Calculated properties

According to vdW-DF2, InCrO3 in No. 161 ((10-10) biaxial strain, ε = +1%) has a net spin moment of 0.60 μB per atom.
According to PBE, InGaAlSb3 in No. 156 (remark: doubtful) has an elastic constant C44 of 21.82 GPa, a Poisson's ratio from the Hill-averaged bulk and shear moduli of 0.278, an empirical-model Hv of 3.361 GPa, a vL (polycrystal) of 3.824 km s⁻¹, a transverse elastic wave velocity in the polycrystal of 2.119 km s⁻¹ and a ΘD (elastic) of 220.9 K.